Calculated properties

the reaction N2H4* → NH2NH* + H* on Rh(211) precovered with 2.8 CH2CHCH2 per nm², 1.07 nm² cell
functional: harmonic transition-state theory on optB88-vdW//rev-vdW-DF2
remark: the same calculation in rev-vdW-DF2 missed its lab check on clean surfaces' barriers; the layer rearranges into a higher form than its reference, and a lower one may exist
lg(k_rev/s⁻¹) at 300 °C, site-normalised, unit coverages: 5.6

reaction AlH2(Cp)* → AlH2* + (Cp)* on Al-terminated NiAl(100)
functional: harmonic transition-state theory on r²SCAN+rVV10//rev-vdW-DF2
remark: the same calculation in rev-vdW-DF2 missed its lab check on barriers; the barrier may be far too high, as the top wasn't joined to the reactant; no saddle, as the path falls straight to the products
lg(k_rev/s⁻¹) at 300 °C, site-normalised, unit coverages: 4.7
base-10 logarithm of the reactive sticking coefficient at 300 °C: 0.0

the reaction Al(CH3)3* + WOF4* → Al(CH3)3F* + WOF3* on W(110)
functional: harmonic transition-state theory on r²SCAN+rVV10//rev-vdW-DF2
remark: the same calculation in rev-vdW-DF2 missed its lab check on barriers; a pose with a barely broken bond is lower; further bonds break past the saddle
lg(k_rev/s⁻¹) at 300 °C, site-normalised, unit coverages: 4.7

SiH₂Cl₂* → SiHCl₂* + H* on CsCl-type RuSi(110), Ru/Si termination, 16.5 Ru per nm² precoverage, 0.97 nm² cell
functional: harmonic transition-state theory on RPBE//rev-vdW-DF2
remark: the surface itself rearranges; the program warned about an electronic state; an adsorbed state may be short-lived; no saddle was found on the path; further bonds break past the saddle
lg(k_rev/s⁻¹) at 300 °C, site-normalised, unit coverages: -4.1

reaction Ta(NH3)Cp(CO)2* → Ta(NH2)Cp(CO)2* + H* on N-terminated ε-TaN(10-11)
functional: harmonic transition-state theory on optB88-vdW//rev-vdW-DF2
remark: the same calculation in rev-vdW-DF2 missed its lab check on barriers
lg(k_rev/s⁻¹) at 300 °C, site-normalised, unit coverages: -5.6

SiH₂Cl₂(a) → SiHCl₂(a) + H(a) on Si-terminated Mo₃Si(110) predosed to a coverage of 14.8 F atoms/nm², 1.35 nm² cell
functional: harmonic transition-state theory on r²SCAN+rVV10//rev-vdW-DF2
remark: the same calculation in rev-vdW-DF2 missed its lab check on clean surfaces' barriers; the surface itself rearranges; the layer rearranges into a higher form than its reference, and a lower one may exist; the layer rearranges into a lower form than its reference; the layer has a lower arrangement that the search missed; counts from the reactant's rearranged layer; may include a further rebuilding of the surface
lg(k_rev/s⁻¹) at 300 °C, site-normalised, unit coverages: -2.2

reaction Si₃H₈* → SiH₃SiH₂* + SiH₃* on Si-terminated MnP-type RhSi(011) (b < a < c) with 12.6 Si per nm² preadsorbed, 1.58 nm² cell
functional: harmonic transition-state theory on RPBE//rev-vdW-DF2
remark: the search may have missed a lower arrangement of the layer
lg(k_rev/s⁻¹) at 300 °C, site-normalised, unit coverages: -4.8
base-10 logarithm of the reactive sticking coefficient at 300 °C: -15.7

the reaction SiH3CH3* → CH3* + SiH3* on Ni/Si-terminated NiSi(111) precovered with 6.9 Cl per nm², 1.16 nm² cell
functional: harmonic transition-state theory on RPBE//rev-vdW-DF2
remark: the layer rearranges into a higher form than its reference, and a lower one may exist; the barrier may be too high, as the path starts above the reactants' lowest state; the saddle has no imaginary mode on a rigid slab
lg(k_rev/s⁻¹) at 300 °C, site-normalised, unit coverages: -7.2

the reaction TiCp2* → Ti(Cp)* + (Cp)* on Si/Ti-terminated C54-TiSi2(131) (axes a < b < c)
functional: harmonic transition-state theory on optB88-vdW//rev-vdW-DF2
remark: the same calculation in rev-vdW-DF2 missed its lab check on barriers
lg(k_rev/s⁻¹) at 300 °C, site-normalised, unit coverages: 4.5

reaction Ti(CH3)Cp2* → TiCp2* + CH3* on Si/Ti-terminated Ti5Si3(0001)
functional: harmonic transition-state theory on RPBE//rev-vdW-DF2
remark: the program warned about an electronic state
lg(k_rev/s⁻¹) at 300 °C, site-normalised, unit coverages: 1.2

reaction Ni(tmeda)Cl* + Al(CH3)2Cl2* → Ni(tmeda)(CH3)Cl* + Al(CH3)Cl2* on Al-terminated Ni2Al3(10-11), tmeda: tetramethylethylenediamine
functional: harmonic transition-state theory on rev-vdW-DF2
remark: this method missed its lab check on barriers; a bond is so stretched that an adsorbate may be little more than its pieces; the barrier may be far too high, as the path may not begin at the reactant's lowest pose; further bonds break past the saddle
lg(k_rev/s⁻¹) at 300 °C, site-normalised, unit coverages: -1.1

reaction AlH(CH3)2* → Al(CH3)2* + H* on Al-terminated γ-TiAl(110) precovered with 4.4 N(CH3)2 per nm², 1.37 nm² cell
functional: harmonic transition-state theory on r²SCAN+rVV10//rev-vdW-DF2
remark: the same calculation in rev-vdW-DF2 missed its lab check on clean surfaces' barriers; the layer rearranges into a higher form than its reference, and a lower one may exist; the slab's lower magnetic state isn't used
lg(k_rev/s⁻¹) at 300 °C, site-normalised, unit coverages: 4.8
log10(reaction probability per collision from the gas) at 300 °C, site blocking by the layer ignored: 0.0

SiHCl₃* → SiHCl₂* + Cl* on Co/Si-terminated CoSi(100) with 4.3 preadsorbed PF₃ per nm², 1.17 nm² cell
functional: harmonic transition-state theory on r²SCAN+rVV10//rev-vdW-DF2
remark: the same calculation in rev-vdW-DF2 missed its lab check on clean surfaces' barriers; the saddle has no imaginary mode on a rigid slab; an earlier saddle may be higher; the slab's lower magnetic state isn't used
lg(k_rev/s⁻¹) at 300 °C, site-normalised, unit coverages: -4.0
log10(reaction probability per collision from the gas) at 300 °C, site blocking by the layer ignored: -9.9

the reaction SiH3Cl* → SiH2Cl* + H* on Si-terminated PtSi(011) (axes b < a < c) precovered with 17.7 Pt per nm², 1.58 nm² cell
functional: harmonic transition-state theory on r²SCAN+rVV10//rev-vdW-DF2
remark: the same calculation in rev-vdW-DF2 missed its lab check on clean surfaces' barriers; an adsorbed state may be short-lived; the path may rise further; only an estimate, as no saddle converged; further bonds break past the saddle
lg(k_rev/s⁻¹) at 300 °C, site-normalised, unit coverages: 1.7

reaction SiH4* → SiH3* + H* on Si-terminated CoSi2(111) precovered with 2.7 Me-amd per nm², 1.49 nm² cell, Me-amd: N,N'-dimethylacetamidinate
functional: harmonic transition-state theory on RPBE//rev-vdW-DF2
remark: the layer rearranges into a lower form than its reference; the layer has a lower arrangement that the search missed; counts from the reactant's rearranged layer
lg(k_rev/s⁻¹) at 300 °C, site-normalised, unit coverages: -4.6

Cl loss from adsorbed cyclo[CH(SiCl₂)CHCHCHCH] to give adsorbed cyclo[CH(SiCl)CHCHCHCH] and adsorbed Cl on Sc/Si-terminated ScSi(010) (axes ordered c < a < b)
functional: harmonic transition-state theory on r²SCAN+rVV10//rev-vdW-DF2
remark: the same calculation in rev-vdW-DF2 missed its lab check on barriers; the saddle is mainly another motion than the bond's breaking; further bonds break past the saddle
lg(k_rev/s⁻¹) at 300 °C, site-normalised, unit coverages: 4.8

the reaction ZrCp2Cl2* + AlI3* → ZrCp2Cl* + AlClI3* on Al-terminated D023-ZrAl3(110)
functional: harmonic transition-state theory on RPBE//rev-vdW-DF2
remark: only an estimate, as no saddle converged; further bonds break past the saddle
lg(k_rev/s⁻¹) at 300 °C, site-normalised, unit coverages: 11.9

bond scission in SiBr₂* yielding SiBr* + Br* on Si-terminated NbSi₂(101̄2) after adsorption of an additional 15.6 Si atoms nm⁻², 1.53 nm² cell
functional: harmonic transition-state theory on rev-vdW-DF2
remark: this method missed its lab check on clean surfaces' barriers; the surface itself rearranges; the layer rearranges into a lower form than its reference; an adsorbed state may be short-lived; the layer has a lower arrangement that the search missed; the layer is metastable
lg(k_rev/s⁻¹) at 300 °C, site-normalised, unit coverages: 7.5

reaction Ru(C2H5)Cp(CO)2* + O* → Ru(cyclo[CCHCHCHCH])(C2H5)(CO)2* + OH* on Ru(10-11)
functional: harmonic transition-state theory on rev-vdW-DF2
remark: this method missed its lab check on barriers; a ligand is bound by another atom than usual; an adsorbate's ring lies on the surface, and has nearly left its metal
lg(k_rev/s⁻¹) at 300 °C, site-normalised, unit coverages: -2.9

reaction star-C4* → CCC* + C* on Al/Co-terminated CoAl(110), star-C4: three bare carbon atoms around a fourth
functional: harmonic transition-state theory on rev-vdW-DF2
remark: this method missed its lab check on barriers; the program warned about an electronic state
lg(k_rev/s⁻¹) at 300 °C, site-normalised, unit coverages: -4.1

reaction HfCp2Cl2* → Hf(cyclo[CCHCHCHCH])CpCl2* + H* on Si-terminated HfSi(210) (axes b < c < a)
functional: harmonic transition-state theory on r²SCAN+rVV10//rev-vdW-DF2
remark: the same calculation in rev-vdW-DF2 missed its lab check on barriers; an adsorbate's ring lies on the surface, and has nearly left its metal
lg(k_rev/s⁻¹) at 300 °C, site-normalised, unit coverages: 6.3

reaction Co(EtCp)2* → Co(cyclo[C(CHCH3)CHCHCHCH])(EtCp)* + H* on Co(0001)
functional: harmonic transition-state theory on optB88-vdW//rev-vdW-DF2
remark: the same calculation in rev-vdW-DF2 missed its lab check on barriers; an adsorbate's ring lies on the surface, and has nearly left its metal
lg(k_rev/s⁻¹) at 300 °C, site-normalised, unit coverages: -0.2

MoCl₅* + SiI₃* → MoCl₄* + SiClI₃* step on the (110) surface of Mo₅Si₃ with Si termination
functional: harmonic transition-state theory on r²SCAN+rVV10//rev-vdW-DF2
remark: the same calculation in rev-vdW-DF2 missed its lab check on barriers; a bond is so stretched that an adsorbate may be little more than its pieces; the saddle has no imaginary mode on a rigid slab; further bonds break past the saddle
lg(k_rev/s⁻¹) at 300 °C, site-normalised, unit coverages: -3.6

surface reaction CHC(O)CCHO* + O* ⟶ CC(O)CCHO* + OH* on the Ir(100) slab
functional: harmonic transition-state theory on optB88-vdW//rev-vdW-DF2
remark: the same calculation in rev-vdW-DF2 missed its lab check on barriers
lg(k_rev/s⁻¹) at 300 °C, site-normalised, unit coverages: 9.8